Calculated properties

* In1 Ti5, (010) slab, thickness ≈ 12 Å, Nb substituted for the outermost Ti: HSE12 calculated band gap 0.00 eV
* Cs1 F4 Fe1 in P4/nmm, No. 129, Rb(Cs) (site 2 of 2), 1/4 substitution: DFT-PBEsol (remark: not the ground state) net spin moment of the cell 20 μB, largest spin moment on one atom 4.172 μB
* As1 Au4 Cs1 P1 Rb1 in F222, No. 22: revPBE0 calculated band gap 2.37 eV
* As1 Pd1 Ru1(110) surface in F-43m, No. 216, t_film = 12.1 Å: PET-MAD-S 1.6 (machine-learned potential) surface energy 1.59 J/m2
* L12 TiAl3 in Pm-3m, Zr substituting for Ti, 1 in 8: DFT-HSE06 substitution energy -0.36 eV
* Ni2 Se1 Te2(001) surface in P-1, No. 2, t_film = 19.9 Å: r2SCAN+rVV10 (remark: doubtful: it includes the strain energy of another functional's geometry) surface energy 0.40 J/m2
* Mo1 Si8 V1 W2 in P4/mmm, No. 123, neutral Si(Mo), 48-site supercell: DFT-HSE06 density of states within about 0.4 eV of the Fermi level 0.206 states/eV per atom
* Ga1 In1 Te3 in Cmc21, No. 36: HSE06+D3(BJ) (remark: doubtful) extinction coefficient at 193 nm 2.424
* Mo2RuSe4 in P-1, Te substituting for Se (site 4 of 4), 1 in 16: DFT-HSE06 lattice constant a 6.738 Å, lattice constant b 6.688 Å, lattice constant c 6.820 Å, mean distance from the doped site to its 4 nearest neighbours 2.725 Å, change in volume per atom 1.482 %
* Ge1 Pd3 Y4 in Pmm2, No. 25: MS1 density of states within about 0.4 eV of the Fermi level 0.664 states/eV per atom
* Al3 Ir1 Rh2(110) surface in P4/mmm, No. 123, t_film = 8.4 Å: HSE12 work function 4.86 eV
* Au5 In6 Sb4 in P1, No. 1, neutral V(Au) (site 4 of 5), supercell size: 30 atoms, reference: pure elements: DFT-PBEsol formation energy 0.80 eV
* TiNi3 in I4/mmm, (100) surface, 3.5 Å film: AM05 (remark: doubtful: it includes the strain energy of another functional's geometry) surface energy 2.97 J/m2
* Al1 In1 N6 Sc4 in Pm, No. 6, neutral V(Sc) (site 1 of 4), supercell size: 24 atoms, reference: pure elements: DFT-r2SCAN formation energy 9.68 eV
* alpha-cristobalite SiO2 in P41212, Zn substituting for Si, 1 in 8: PET-OMat-S+D3(BJ) (machine-learned potential) substitution energy 9.25 eV
* Al1 Pt1 Y2(110) surface in P4/mmm, No. 123, t_film = 5.0 Å: SG4 (remark: doubtful: it includes the strain energy of another functional's geometry) surface energy 1.31 J/m2